Calculated properties

Y2PdInPb4 (P4/mmm) by GGA-PBE (remark: without LO-TO splitting) => ω_max(Γ) 153 cm⁻¹
Al3Sb2P (I-4m2) by GGA-PBE => density 3.670 g/cc, average nearest-neighbor distance 2.564 Å, unit-cell edge length a 4.240 Å, c-axis length 17.89 Å, ⟨dNN⟩ (P site, 4-fold coordination) 2.469 Å
Sc4Ga3N7 (C2/m) by PET-OMat-S (machine-learned potential) => ΔHf -1.12 eV atom⁻¹
TaNbC2 (P4/mmm), at 5 GPa by GGA-PBEsol => density of states within about 0.2 eV of the Fermi energy 0.326 states/eV per atom, Fermi velocity averaged over the Fermi surface 8.764 10⁵ m/s